Simulation summary

formula	case	functional	remark	result
clean Mo(110)	bis(cyclopentadienyl)dihydridomolybdenum adsorbed on a full inhibitor layer of aniline (bound by aniline → C6H6N* + ½ H2; 2.6 per nm²), less one molecule per cell,, 1.54 nm² surface unit cell	transition-state theory on r²SCAN+rVV10	not checked against measurements; with estimated vibrations	Arrhenius activation energy of molecular desorption at 250 °C 2.39 eV; log10 of the frequency factor for molecular desorption in s⁻¹ at 250 °C 18.5; lg(k$_{des}$/s⁻¹), molecular desorption, T = 150 °C -9.9; lg(k$_{des}$/s⁻¹), molecular desorption, T = 250 °C -4.5; lg(k$_{des}$/s⁻¹), molecular desorption, T = 350 °C -0.8
a-Al$_{2}$O$_{3}$ with an OH site density of 7.2 sites/nm²	Mo(CO)6 adsorbed on a full inhibitor layer of 1,3-dimethylimidazol-2-ylidene (bound by IMe → IMe*; 0.9 per nm²), 1.11 nm² surface unit cell	transition-state theory on ωB97M-V//r²SCAN+rVV10	not checked against measurements; one patch of a glass that a learned potential made; the slab has a lower form; with estimated vibrations	Arrhenius activation energy of molecular desorption at 250 °C 0.78 eV; lg(k$_{des}$/s⁻¹), molecular desorption, T = 150 °C 7.1; lg(k$_{des}$/s⁻¹), molecular desorption, T = 250 °C 8.9; lg(k$_{des}$/s⁻¹), molecular desorption, T = 350 °C 10.1
amorphous SiO$_{2}$ with a surface F density of 4.1 nm⁻²	tricarbonyl(trimethylenemethane)ruthenium adsorbed, 1.45 nm² surface unit cell	transition-state theory on rev-vdW-DF2//r²SCAN+rVV10	not checked against measurements; one patch of a glass that a learned potential made; the slab has a lower form	Arrhenius activation energy of molecular desorption at 250 °C 0.46 eV; lg(k$_{des}$/s⁻¹), molecular desorption, T = 150 °C 11.7; lg(k$_{des}$/s⁻¹), molecular desorption, T = 250 °C 12.8
clean C54-TiSi$_{2}$(001) surface	MoCl5 adsorbed on a full inhibitor layer of butylphosphonic acid (bound by BuPO3H2 → PC4H10O3* + H*; 3.8 per nm²), 1.57 nm² surface unit cell	transition-state theory on optB88-vdW//r²SCAN+rVV10	not checked against measurements; each molecule is taken to wait as the bound ion; the adsorbed precursor is ionized, so this holds only at about one per cell; the slab has a lower form; with estimated vibrations	Arrhenius activation energy of molecular desorption at 400 °C 1.86 eV; lg(k$_{des}$/s⁻¹), molecular desorption, T = 250 °C -1.1; lg(k$_{des}$/s⁻¹), molecular desorption, T = 400 °C 2.9; lg(k$_{des}$/s⁻¹), molecular desorption, T = 550 °C 5.5
clean Ru(0001)	tricarbonyl(trimethylenemethane)ruthenium adsorbed on a full inhibitor layer of 1,2,4-triazole (bound by triazole → C2H3N3*; 3.8 per nm²), 1.57 nm² surface unit cell	transition-state theory on optB88-vdW//r²SCAN+rVV10	not checked against measurements; the adsorbed precursor has a lower state, perhaps behind a barrier; with estimated vibrations	Arrhenius activation energy of molecular desorption at 250 °C 0.67 eV; lg(k$_{des}$/s⁻¹), molecular desorption, T = 150 °C 9.5; lg(k$_{des}$/s⁻¹), molecular desorption, T = 250 °C 11.1; lg(k$_{des}$/s⁻¹), molecular desorption, T = 350 °C 12.1
amorphous Si3N4 with 4.3 NH2 and 4.3 NH per nm²	HfCl4 adsorbed, 1.16 nm² cell	transition-state theory on r²SCAN+rVV10	not checked against measurements; one patch of a glass that a learned potential made; the slab has a lower form	Arrhenius activation energy of molecular desorption at 250 °C 1.96 eV; log10 of the frequency factor for molecular desorption in s⁻¹ at 250 °C 17.7; lg(k$_{des}$/s⁻¹), molecular desorption, T = 150 °C -5.6; lg(k$_{des}$/s⁻¹), molecular desorption, T = 250 °C -1.1; lg(k$_{des}$/s⁻¹), molecular desorption, T = 350 °C 1.9; lg(k$_{des}$/s⁻¹), molecular desorption, T = 450 °C 4.0
bare W(110)	tetrakis(dimethylamido)molybdenum adsorbed, 1.13 nm² cell	transition-state theory on optB88-vdW//r²SCAN+rVV10	not checked against measurements; a lower, reacted state exists; the adsorbed molecule has a nearly broken bond	Arrhenius activation energy of molecular desorption at 250 °C 4.15 eV; lg(k$_{des}$/s⁻¹), molecular desorption, T = 150 °C -26.4; lg(k$_{des}$/s⁻¹), molecular desorption, T = 250 °C -16.9; lg(k$_{des}$/s⁻¹), molecular desorption, T = 350 °C -10.6; lg(k$_{des}$/s⁻¹), molecular desorption, T = 450 °C -5.9
a-HfO$_{2}$ with an OH site density of 6.7 sites/nm²	tetrakis(tert-butoxo)hafnium adsorbed on a full inhibitor layer of bis(dimethylamino)dimethylsilane (bound by SiMe2(NMe2)2 + H* → SiC4H12N* + C2H7N; 1.7 per nm²), 1.19 nm² surface unit cell	transition-state theory on optB88-vdW//r²SCAN+rVV10	not checked against measurements; crowded by its periodic images; one patch of a glass that a learned potential made; with estimated vibrations	Arrhenius activation energy of molecular desorption at 250 °C 1.45 eV; lg(k$_{des}$/s⁻¹), molecular desorption, T = 150 °C 3.6; lg(k$_{des}$/s⁻¹), molecular desorption, T = 250 °C 6.9; lg(k$_{des}$/s⁻¹), molecular desorption, T = 350 °C 9.1
a-TiO$_{2}$ with an OH site density of 4.1 sites/nm²	HfCl4 adsorbed on a full inhibitor layer of trimethoxy(propyl)silane (bound by Si(nPr)(OMe)3 + H* → SiC5H13O2* + CH4O; 2.0 per nm²), less one molecule per cell,, 1.46 nm² surface unit cell	transition-state theory on ωB97M-V//r²SCAN+rVV10	not checked against measurements; one patch of a glass that a learned potential made; with estimated vibrations	Arrhenius activation energy of molecular desorption at 250 °C 2.01 eV; lg(k$_{des}$/s⁻¹), molecular desorption, T = 150 °C -6.1; lg(k$_{des}$/s⁻¹), molecular desorption, T = 250 °C -1.5; lg(k$_{des}$/s⁻¹), molecular desorption, T = 350 °C 1.6
non-crystalline RuO$_{2}$ skin on Ru(0001) carrying 3.8 OH groups per nm² (native oxide of ruthenium, modelled)	bis(ethylcyclopentadienyl)ruthenium adsorbed on a full inhibitor layer of (dimethylamino)trimethylsilane (bound by SiMe3(NMe2) + H* → SiC3H9* + C2H7N; 2.5 per nm²), less one molecule per cell,, 1.57 nm² surface unit cell	transition-state theory on optB88-vdW//r²SCAN+rVV10	not checked against measurements; its electronic state is in doubt; one patch of a glass that a learned potential made; with estimated vibrations	Arrhenius activation energy of molecular desorption at 250 °C 0.98 eV; lg(k$_{des}$/s⁻¹), molecular desorption, T = 150 °C 6.6; lg(k$_{des}$/s⁻¹), molecular desorption, T = 250 °C 8.8; lg(k$_{des}$/s⁻¹), molecular desorption, T = 350 °C 10.3
Cu$_{2}$O(100) with 5.6 bridging OH/nm² (model of native copper oxide)	WF6 adsorbed, 1.43 nm² surface unit cell	transition-state theory on r²SCAN+rVV10	not checked against measurements	Arrhenius activation energy of molecular desorption at 250 °C 0.72 eV; log10 of the frequency factor for molecular desorption in s⁻¹ at 250 °C 17.0; lg(k$_{des}$/s⁻¹), molecular desorption, T = 150 °C 8.3; lg(k$_{des}$/s⁻¹), molecular desorption, T = 250 °C 10.0; lg(k$_{des}$/s⁻¹), molecular desorption, T = 350 °C 11.1; lg(k$_{des}$/s⁻¹), molecular desorption, T = 450 °C 11.9
TiN(100) (clean surface)	MoCl5 adsorbed on a full inhibitor layer of benzotriazole (bound by benzotriazole → C6H4N3* + ½ H2; 5.0 per nm²), 1.78 nm² surface unit cell	transition-state theory on rev-vdW-DF2//r²SCAN+rVV10	not checked against measurements; its electronic state is in doubt; the adsorbed precursor is ionized, so this holds only at about one per cell; with estimated vibrations	Arrhenius activation energy of molecular desorption at 400 °C 0.82 eV; lg(k$_{des}$/s⁻¹), molecular desorption, T = 250 °C 8.9; lg(k$_{des}$/s⁻¹), molecular desorption, T = 400 °C 10.7; lg(k$_{des}$/s⁻¹), molecular desorption, T = 550 °C 11.8
monoclinic ZrO$_{2}$($\bar{1}$11), hydroxylated (4.5 bridging OH per nm²)	bis(ethylcyclopentadienyl)ruthenium adsorbed on a full inhibitor layer of 3-hexyne (bound by hexyne + H* → C6H11*; 3.0 per nm²), less one molecule per cell,, 1.33 nm² surface unit cell	transition-state theory on r²SCAN+rVV10	not checked against measurements; the reference layer relaxed to a lower form; with estimated vibrations	Arrhenius activation energy of molecular desorption at 250 °C 0.68 eV; log10 of the frequency factor for molecular desorption in s⁻¹ at 250 °C 18.2; lg(k$_{des}$/s⁻¹), molecular desorption, T = 150 °C 10.1; lg(k$_{des}$/s⁻¹), molecular desorption, T = 250 °C 11.7; lg(k$_{des}$/s⁻¹), molecular desorption, T = 350 °C 12.7
amorphous InGaZnO4 with 6.9 OH per nm²	MoO2Cl2 adsorbed on a full inhibitor layer of aniline (bound by aniline + OH* → C6H6N* + H2O; 4.3 per nm²), 1.16 nm² cell	transition-state theory on HSE06-D3(BJ)//r²SCAN+rVV10	not checked against measurements; one patch of a glass that a learned potential made; the slab has a lower form; with estimated vibrations	Arrhenius activation energy of molecular desorption at 400 °C 0.58 eV; lg(k$_{des}$/s⁻¹), molecular desorption, T = 250 °C 10.8; lg(k$_{des}$/s⁻¹), molecular desorption, T = 400 °C 12.1; lg(k$_{des}$/s⁻¹), molecular desorption, T = 550 °C 12.8
AlN(0001) with its topmost Al atoms 75% NH$_{2}$-capped and 25% NH$_{3}$-capped, following MoO$_{2}$Cl$_{2}$ chemisorption via N-H* + MoO$_{2}$Cl$_{2}$ → N-MoO$_{2}$Cl* + HCl	H2 adsorbed, 1.00 nm² surface unit cell	transition-state theory on r²SCAN+rVV10	not checked against measurements; the polar slab has an unscreened field; the precursor's own reaction is doubtful; the reference surface relaxed to a lower form	Arrhenius activation energy of molecular desorption at 250 °C 0.00 eV; log10 of the frequency factor for molecular desorption in s⁻¹ at 250 °C 12.6; lg(k$_{des}$/s⁻¹), molecular desorption, T = 150 °C 12.6; lg(k$_{des}$/s⁻¹), molecular desorption, T = 250 °C 12.6; lg(k$_{des}$/s⁻¹), molecular desorption, T = 350 °C 12.6; lg(k$_{des}$/s⁻¹), molecular desorption, T = 450 °C 12.5
clean Co(0001)	bis(cyclopentadienyl)cobalt adsorbed on a full inhibitor layer of (dimethylamino)trimethylsilane (bound by SiMe3(NMe2) → SiC5H14N* + ½ H2; 2.0 per nm²), 1.47 nm² surface unit cell	transition-state theory on r²SCAN+rVV10	not checked against measurements; with estimated vibrations	Arrhenius activation energy of molecular desorption at 250 °C 0.60 eV; log10 of the frequency factor for molecular desorption in s⁻¹ at 250 °C 16.5; lg(k$_{des}$/s⁻¹), molecular desorption, T = 150 °C 9.3; lg(k$_{des}$/s⁻¹), molecular desorption, T = 250 °C 10.7; lg(k$_{des}$/s⁻¹), molecular desorption, T = 350 °C 11.6